Simulation summary

Q: What does PET-OMat-S (machine-learned potential) give for Al2CO (R-3m) ((10-10) plane strained biaxially by +1.5%)?
A: The volume is 10.4 Å³ per atom.

Q: What does PET-OMAD-S (machine-learned potential) give for BaScAl (I4/mmm)?
A: The volume is 31.2 Å³ per atom.

Task: estimate the PBEsol+SOC result for MoTi (Fd-3m).
Answer: volume 15.5 Å³ per atom

Task: estimate the MS0 result for ZnPd7 (Fm-3m).
Answer: volume 14.4 Å³ per atom